In2Ga3P4Sb in R3m, (0001)-plane biaxial strain: +1.6%, cell clamped out of plane by PBEsol (remark: without LO-TO splitting) => top zone-centre optical mode 349 cm⁻¹
Sr2CaSnTe2Se2 in P2/m by HSE06 => theoretical smallest direct gap 2.326 eV
Hg2Cd2Se3Te in Pm, -0.75% biaxial strain in the (100) plane by PET-OMAD-S+D3(BJ) (machine-learned potential) (remark: without LO-TO splitting) => top zone-centre optical mode 201 cm⁻¹
Mg2Zn4Se4STe in P1 by SCAN (remark: doubtful: it includes the strain energy of another functional's geometry) => ΔHf -0.96 eV atom⁻¹
Mo3Ru2Cu3 in Amm2 by PBEsol => mean atomic volume 13.6 Å³/atom
WMoTaC3 in P-6 by RPA@r²SCAN => ΔHf -0.21 eV atom⁻¹
SrMg7O8 in P3m1 by r2SCAN => static dielectric constant ε0 6.2
Y2ScInN4 in P4mm, biaxially strained by +2% in the (001) plane by SCAN => mean atomic volume 13.8 Å³/atom